With PET-MAD-S 1.6 (machine-learned potential), we obtain for CuCo2GaO4 [C2/m] (+1.6% biaxial strain in the (100) plane) an elastic strain energy of 5.746 meV/atom and an average in-plane normal stress (+ tensile, − compressive) of 5.492 GPa.
Calculations on silica (SiO2) [P6_222] (+3% biaxial strain parallel to (10-10)) with PBE (remark: doubtful) yield an elastic strain energy of 15.81 meV/atom.
With PET-MAD-S 1.6 (machine-learned potential), we obtain for Pt3Zn3Sn2 [Pmm2] ((010) in-plane biaxial strain of +2%, no out-of-plane cell relaxation) an elastic strain energy of 10.16 meV/atom and an average in-plane normal stress (+ tensile, − compressive) of 4.458 GPa.
Calculations on Al2AsP [P-4m2] (under uniaxial strain of +1.5% in the [001] direction) with GFN1-xTB (tight binding) yield an elastic strain energy of 0.891 meV/atom and a uniaxial tensile stress (negative in compression) of 0.918 GPa.
With optB86b-vdW, we obtain for In2AlAs3 [P3m1] (under uniaxial strain of -3.6% in the [11-20] direction) an elastic strain energy of 8.780 meV/atom and a uniaxial tensile stress (negative in compression) of -2.936 GPa.
With PET-MAD-S 1.6+D3(BJ) (machine-learned potential), we obtain for HfSnCl8 [P2] (-4.5% uniaxial strain along [100]) an elastic strain energy of 6.734 meV/atom and a uniaxial tensile stress (negative in compression) of -1.709 GPa.
Calculations on B3 aluminum phosphide ((111) in-plane biaxial strain of +3%, no out-of-plane cell relaxation) with PBEsol yield an elastic strain energy of 22.79 meV/atom and an average in-plane normal stress (+ tensile, − compressive) of 5.648 GPa.
With PBE, we obtain for Ag5HgSbO6 [P-31c] (-3.6% biaxial strain parallel to (11-20)) an elastic strain energy of 15.70 meV/atom and an average in-plane normal stress (+ tensile, − compressive) of -4.376 GPa.
Calculations on Pd2Ni2GeSi3 [Pm] (-0.5% biaxial strain parallel to (001)) with SevenNet-l3i5 (machine-learned potential) yield an elastic strain energy of 0.303 meV/atom and an average in-plane normal stress (+ tensile, − compressive) of -0.656 GPa.
With PBEsol, we obtain for Rh5PtB6 [R32] (-1% biaxial strain parallel to (0001)) an elastic strain energy of 1.928 meV/atom and an average in-plane normal stress (+ tensile, − compressive) of -2.809 GPa.
With optB88-vdW, we obtain for LiAgCl2 [R-3m] (under uniaxial strain of +1.6% in the [1-100] direction) an elastic strain energy of 0.438 meV/atom and a uniaxial tensile stress (negative in compression) of 0.441 GPa.
Calculations on selenium (Se) [P3_121] (+1.2% shear deformation between [0001] and [11-20]) with MACE-MPA-0+D3(BJ) (machine-learned potential) (remark: doubtful: it relaxed to a cell whose proportions differ from the given one's by over 8%) yield an elastic strain energy of 0.139 meV/atom and a τ_shear of 0.126 GPa.